| Formula | Case | Method | Remark | Result |
|---|---|---|---|---|
| Cu2O(100) with 5.6 bridging OH per nm² (a model of copper's native oxide) | reaction BuPO3H2 → O2P(OH)Bu* + H* (by O-H scission; BuPO3H2 = butylphosphonic acid), 1.43 nm² cell | rev-vdW-DF2//r2SCAN+rVV10 | r2SCAN+rVV10 missed its lab check on barriers; a lower path may exist | activation barrier (from the adsorbed state) 0.59 eV; transition-state energy (relative to the separated reactants) -0.80 eV |
| (111) surface of germanium with every outermost atom terminated by a single bromine atom | etch step (*Ge)3GeBr + HBr(g) → (*Ge)2GeBr2 + *GeH (HBr breaking the Ge-Ge back bond), computational cell spanning 1.25 nm² in the surface plane | HSE06-D3(BJ)//r2SCAN+rVV10 with a ωB97M-V cluster correction | r2SCAN+rVV10 missed its lab check on barriers | activation barrier (from the adsorbed state) 3.65 eV; transition-state energy (relative to the separated reactants) 3.45 eV; reverse barrier 1.61 eV; overall barrier (largest rise from any state to a later one) 3.65 eV |
| amorphous SiO2 with an OH density of 4.1 per nm², holding the product of O-H* + MoO2Br2 → O-MoO2Br* + HBr | reaction MoO2Br* + H2 → MoHOBr(OH)*, cell footprint 1.45 nm² | rev-vdW-DF2//r2SCAN+rVV10 | not checked against measurements; a lower path may exist; one patch of a glass that a learned potential made; the slab has a lower form | activation barrier (from the adsorbed state) 1.52 eV; transition-state energy (relative to the separated reactants) 1.37 eV |
| O-precovered Ru(0001) (0.25 ML, hcp hollows, 2×2 overlayer) | reaction Pt(MeCp)Me3 → Pt(MeCp)Me2* + Me* (dissociative adsorption), cell cross-section 1.01 nm² parallel to the surface | rev-vdW-DF2//r2SCAN+rVV10 | r2SCAN+rVV10 missed its lab check on barriers; a higher saddle may lie on the way | activation barrier (from the adsorbed state) 0.61 eV; transition-state energy (relative to the separated reactants) -0.40 eV; reverse barrier 0.47 eV; overall barrier (largest rise from any state to a later one) 0.61 eV |
| bare (0001) surface of β-Si3N4 | reaction AlMe2(OiPr) → AlMe(OiPr)* + Me* (dissociative adsorption), cell cross-section 1.50 nm² parallel to the surface | r2SCAN+rVV10 | this method missed its lab check on barriers; no saddle was found; the barrier from the intact adsorbed state is unknown | activation barrier (from the start of the path) 0.00 eV |
| m-HfO2(-111) surface with mixed hydroxylation, 2.3 bridging and 2.3 terminal OH per nm² | reaction O-H* + O-Hf(MeCp)2(OMe)* → (O)2Hf(MeCp)2* + MeOH (later ligand exchange; following O-H* + Hf(MeCp)2Me(OMe) → O-Hf(MeCp)2(OMe)* + CH4; the grafted Hf is bonded to one O of the surface), cell cross-section 1.31 nm² parallel to the surface | ωB97M-V//r2SCAN+rVV10 | r2SCAN+rVV10 missed its lab check on barriers; other bonds change too | activation barrier 1.52 eV; reverse barrier (from the adsorbed products) 0.00 eV; overall barrier (largest rise from any state to a later one, desorption included) 2.07 eV |
| otherwise clean silicon (001)-(2×1) surface | reaction H* + H* → H2(g) (recombinative desorption) at the two atoms of one dimer (Si-H and C-H), cell cross-section 2.36 nm² parallel to the surface | r2SCAN+rVV10 | this method missed its lab check on barriers | activation barrier 2.78 eV; reverse barrier (from the adsorbed products) 0.63 eV |
| clean Si(001)-(2×1) with its surface layer replaced by Ge | reaction SiH2Cl2(g) → SiH2Cl* + Cl* (dissociative adsorption; the two halves go to facing atoms of two dimer rows) at whichever two nearby dimer atoms give the lowest path (bare Ge and bare Ge), cell cross-section 2.36 nm² parallel to the surface | r2SCAN+rVV10 | this method missed its lab check on barriers; no saddle was found; the barrier from the intact adsorbed state is unknown | activation barrier (from the start of the path) 0.00 eV |